First-principles data

tetragonal RhTiSbO₆ in P4₂nm
functional: r2SCAN+U
mean atomic volume: 11 Å³ per atom

rhombohedral NaNi₄O₅ in R-3m, double counting: following, bands: r2scan, kelvin: 600
functional: r2SCAN+DMFT at 600 K, paramagnetic, with an assumed rate for phonons
DMFT-calculated specific electrical resistance at 600 K: 452 μΩ-cm

tetragonal Zr₄MoSi₃ in I4/mcm
functional: DFT-PBEsol
mass density: 6.39 g/cm³
signed distance to the hull of all other phases (positive above): 22 meV per atom
electronic density of states at the Fermi level N(E_F): 0.51 per eV per atom

orthorhombic LaYSb₂Se₆ in Pmn2₁
functional: DFT-r2SCAN
mean atomic volume: 28 Å³ per atom